Simulation summary

NbCr7 in I4/mmm / PET-OMat-S (machine-learned potential) / shear modulus (Hill average) 93.33 GPa / Young's modulus (Hill average) 243.4 GPa / elastic constant C11 322.4 GPa / elastic constant C12 181.4 GPa / elastic constant C13 119.8 GPa / elastic constant C33 378.1 GPa
Ba6MgZnS8 in R32 / PBEsol / lowest optical phonon at the zone centre (negative if imaginary) 50.09 cm⁻¹ / mean electronic relative permittivity 5.195 / long-wavelength refractive index (mean over directions) 2.279
Mg2PbSeTe2 in Cm / r2SCAN / mean distance from the Mg site to its 4 nearest neighbours 2.720 Å
HfScZnGa in F-43m / HSE06 / formation energy -0.40 eV per atom
O4SnZn2 in I-42m / SevenNet-0+D3(BJ) (machine-learned potential) / volume 14.6 Å³ per atom
BiBr3Sr3 in Pm-3m / r2SCAN (remark: without LO-TO splitting) / highest zone-center phonon 152 cm⁻¹
ClPSe in P3m1 / r2SCAN+D4 / hole mass (harmonic mean over directions) 0.773 m_e
scheelite LaNbO4, +1.6% (001) biaxial strain / r2SCAN / lowest optical phonon at the zone centre (negative if imaginary) 98.49 cm⁻¹ / mean electronic relative permittivity 4.307 / long-wavelength refractive index (mean over directions) 2.075 / birefringence (extraordinary less ordinary index) -0.057; vs experimental value: unstrained LaNbO4 (fergusonite, C2/c): refractive index = 2.094 (single crystal, middle principal value)
NaLa2TaS4O2 in P1 / r2SCAN / volume 21.5 Å³ per atom
HfSe3Te3Zr2 in P3m1 / HSE06+D3(BJ) / formation energy -1.28 eV per atom
MoNb3Ru2 in Cmmm, +0.75% (001) biaxial strain / PBEsol / calculated band gap 0.00 eV
Ag2MgSnTe4 in P-42m / HSE06 / calculated band gap 0.22 eV